Simulation summary

the reaction Ru(acac)(CO)* → Ru(acac)* + CO* on Al/Ru-terminated RuAl(110), acac: acetylacetonate
functional: rev-vdW-DF2
stretched Ru-C bond length in the TS geometry (bond breaking): 2.95 Å
absolute value of the transition-state imaginary frequency, frozen slab: 56 1/cm
net adsorbate charge at the transition state from Bader analysis: -1.61 e
change in forward activation energy on including zero-point energy: 0.00 eV

reaction Ru(hfac)2(CO)2* → Ru(hfac)2(CO)* + CO* on Ru(0001) precovered with 0.6 hfac per nm², 1.59 nm² cell, hfac: hexafluoroacetylacetonate
functional: rev-vdW-DF2
stretched Ru-C bond length in the TS geometry (bond breaking): 2.49 Å
absolute value of the transition-state imaginary frequency, frozen slab: 67 1/cm
net adsorbate charge at the transition state from Bader analysis: -1.41 e
change in forward activation energy on including zero-point energy: 0.02 eV